DFT results

* Y3Ni2PdAl3 (P-6): MACE-MPA-0 (machine-learned potential) polycrystalline shear modulus in the Voigt-Reuss-Hill approximation 36.81 GPa, VRH-averaged elastic modulus E 95.55 GPa, highest phonon frequency at q = 0 for the cell used in the calculation 262.3 1/cm, mixing enthalpy with respect to P-62m YNiAl and P-62m YPdAl -2.644 meV atom⁻¹, isotropic Poisson ratio (VRH) 0.298, longitudinal wave speed c_L in a polycrystal 4.818 km/s
* B2 TiRu (110) (Pm-3m, #221), 8.6 Å slab: LDA calculated E_g 0.00 eV; vs measured: bulk TiRu (B2, Pm-3m): band gap 0 eV (a metal, no gap)
* r-boron nitride (R3m, #160), freestanding sheet, 4 monolayers: r2SCAN (remark: doubtful) electron affinity χ 1.49 eV; vs measured: BN (cubic, F-43m): electron affinity -0.3 eV
* α-lithium oxide: GLLB-SC calculated smallest valence-to-conduction band gap at the same k-point 8.964 eV
* AgSO3F (silver fluorosulfate) (C2/m, #12): LDA (remark: doubtful: it includes the strain energy of another functional's geometry) enthalpy of formation -1.31 eV/atom
* TaAs (I41md), (100) surface, 5.1 Å film: HSEsol (remark: doubtful: the step to a band edge, which was taken from another method's bands, may not hold here) calculated E_g 0.00 eV
* MoSeTe (P-3m1, #164), Te_Se⁰ defect, biaxial ε_∥ = +1.2%, (0001) plane in the ordered lattice's basis, cell size 24 atoms: PBE0@PBE calculated largest spacing between adjacent energy levels near the Fermi level 1.528 eV, calculated energy gap between occupied and unoccupied states 1.528 eV
* La3YZr4O14 (R-3m, #166): SevenNet-0+D3(BJ) (machine-learned potential) polycrystalline shear modulus in the Voigt-Reuss-Hill approximation 77.46 GPa, VRH-averaged elastic modulus E 200.4 GPa, highest phonon frequency at q = 0 for the cell used in the calculation 731.6 1/cm, isotropic Poisson ratio (VRH) 0.293, longitudinal wave speed c_L in a polycrystal 6.737 km/s, polycrystalline transverse sound velocity 3.643 km/s
* Ti2InN3 (P-3m1, #164): PBEsol average volume per atom 10.4 Å³ per atom
* sodium sulfate-V (010), 12.2 Å slab: HSE03 calculated E_g 5.81 eV
* HfZrSi2O8 (I-4m2, #119), Hf_Si⁰ defect (site 2 of 2), supercell of 36 atoms: HSE06@PBE calculated largest spacing between adjacent energy levels near the Fermi level 6.763 eV, calculated energy gap between occupied and unoccupied states 6.763 eV
* PdNi5 (100) (C2/m, #12), 7.5 Å slab: r2SCAN work function φ 4.25 eV
* Na6SO5 (P3, #143): PBEsol crystallographic density D_x 2.483 g cm⁻³, average nearest-neighbor distance 1.950 Å, unit-cell edge length a 6.497 Å, unit cell dimension c 4.573 Å, average O nearest-neighbor distance 1.565 Å, average S nearest-neighbor distance 1.705 Å
* InGaO3 (Cm, #8), v_In⁰ defect (4-fold site), 30-atom supercell, elemental reference states: PBEsol E_form 7.92 eV
* Ge3Si3N8 (Pm, #6): HSE06@PBE calculated E_g 4.57 eV
* ZrTiSi4 (010) (Pmmn, #59), 3.6 Å slab: LDA average nearest-neighbor distance 2.452 Å, extent of the slab's atomic coordinates along the surface normal 2.964 Å, separation of the closest pair of atoms 2.283 Å